Computed values

crystal & case & method & remark & result \\
\hline
Ge(111), with one Br on each top Ge atom & etch step (*Ge)2GeBr2 → the surface without it + GeBr2(g) (GeBr2 leaving; once the site has reacted with 1 HBr), 1.25 nm² cell & r²SCAN+rVV10 & includes the relief of any strain from the step before; includes the strain of a crowded layer & Δμ per cell along the outward normal (final minus initial surface, any gaseous product removed) -0.01 e Å \\
Br-terminated Si(100)-(2×1) (one Br per dimer atom) & etch step F2(g) → F (on a further Br) + F (on the site's neighbour Br), with the surface's Si-Br parted (the first reaction of F2 near the Si-Si back bond of (*Si)2SiBr2; once the site has reacted with 1 Br2), periodic slab with a lateral area of 1.18 nm² & r²SCAN+rVV10 & includes the strain of a crowded layer; one ligand starts as a bridge to another atom & dipole change Δμ per cell along the outward surface normal (adsorbed-product state minus starting surface) -0.74 e Å \\